DFT results

According to r2SCAN+rVV10, RuSe2 (ruthenium diselenide) in P2_1/m has an energy above the convex hull of 139 meV per atom, a cohesive energy per atom of 4.44 eV atom⁻¹ and a D_calc of 7.11 g/cm3. Measurements on RuSe2 (Pa-3) find a cohesive energy of 4.59 eV per atom (heats of formation). Measurements on RuSe2 (pyrite, Pa-3) find a density of 8.25 g/cm³.

According to r²SCAN, a statistically disordered mixed crystal of Al0.883Ga0.117N in P6_3mc has a ΔE_mix of 1.8 meV per atom, a regular solution parameter Ω of 0.035 eV per shared site, a D_calc of 3.63 g/cm3 and an excess volume relative to Vegard's law of 0.0 %.

According to r²SCAN, the (011) surface of LaB2O4Cl in P-1 (ending in O over BO) has an outward displacement of the outermost O atoms relative to the slab centre of -0.23 Å.

At the r²SCAN level, the (10-11) face of C14 TaCo2 in P6_3/mmc (terminated by half a layer of Co, with 2 Co beneath) shows a specific surface energy of 2.9 J/m2.

At the HSE level, S on O's site next to Zr on Hf's site in monoclinic HfO2 in P21/c (remark: S_O–Zr_Hf(+6) has rearranged away from the named sites; S_O–Zr_Hf(+6) may not be converged) shows a transition level ε(+4/+6) measured from the VBM of 0.93 eV and a transition level ε(+4/+6) measured down from the CBM of 4.76 eV.

At the HSE level, the (011) face of BaLaAgTe2S in Cmcm (Ag-terminated, with Te beneath, from the bulk band edges) shows a VBM depth below vacuum of 5.6 eV.

According to r²SCAN, the (001) surface of La3Os in Pnma (ending in Os over La) has a specific surface energy of 0.9 J/m2.

According to r2SCAN with HSE06 band edges, the Al_B defect in Cu2AlBS4 in I-4 (under the most favorable growth conditions for the defect) has a defect formation energy ΔH_D,q (q = 0, E_F = E_V) of 0.30 eV, a defect formation energy ΔH_D,q (q = -1, E_F = E_V) of 3.82 eV and a defect formation energy ΔH_D,q (q = -2, E_F = E_V) of 6.92 eV.

According to r²SCAN, Mn interstitial migration in bulk 2H-tungsten(IV) sulfide in P6_3/mmc (doubly positive, unpaired electrons: 5) has a migration energy in the (0 0 1) plane of 0.84 eV.

According to r2SCAN+rVV10, the (100) face of AuAlSe2 in P4_2/m (terminated by half a layer of Au, with Se beneath, from the bulk band edges) has a VBM depth below vacuum of 6.0 eV.

At the r²SCAN level, the (10-14) face of LaSb5O12 in R-3m (terminated by half a layer of Sb, with SbO beneath) shows a specific surface energy of 1.1 J/m2.

At the r2SCAN with HSE06 band edges level, the Zr_Y defect in YVO4 (yttrium vanadate) in Cmcm (under the most favorable growth conditions for the defect) (remark: further charges may be stable) shows a formation energy ΔE_f with the Fermi level at the center of the bandgap of -0.28 eV.